Within r2SCAN, against HSE06's band edges, a vacancy on the oxygen sublattice in BaSr₂O₃ [P3̄m1] is found to have an ionization energy of the deepest defect level, measured from the nearer band edge of 1.64 eV.
Within DFT (r2SCAN), Pt as a dilute alloying solute in Ti₂InN MAX phase is found to have a Pt solution enthalpy of -1.71 eV, a platinum solution energy E_sol at saturation of 0.00 eV and a volume change per Pt solute atom of -4.1 Å3.